{"compound": "ordered GaP₀.₆As₀.₄", "space_group": "R3m", "system": "-1.5% uniaxial strain along [1-100]", "method": "vdW-DF2", "mean electron mass [m_e]": 0.06}
{"compound": "AlB₇N₈", "space_group": "Cm", "method": "vdW-DF-C09", "mean electron mass [m_e]": 1.55}
{"compound": "BrI₃S₄Sb₄", "space_group": "Pm", "system": "+0.5% uniaxial strain along [001]", "method": "PBE+D3", "mean electron mass [m_e]": 0.34}
{"compound": "Al₂O₆SnSr", "space_group": "I-42m", "method": "GGA-PBEsol", "mean electron mass [m_e]": 0.31}
{"compound": "barium dititanate", "space_group": "C2", "system": "-3.6% biaxial strain in the (100) plane, other dimensions held", "method": "r²SCAN", "mean electron mass [m_e]": 0.89}
{"compound": "GeMoAs2F4", "space_group": "Amm2", "method": "PBE+D3(BJ)", "mean electron mass [m_e]": 1.40}
{"compound": "AsK₂SbSn₂", "space_group": "P3m1", "system": "-1% uniaxial strain along [1-100]", "method": "GGA-PBE", "remark": "doubtful: the gap is so narrow that the bands may be inverted", "mean electron mass [m_e]": 0.42}
{"compound": "BST50", "space_group": "P4/mmm", "method": "DFT-LDA", "mean electron mass [m_e]": 0.52}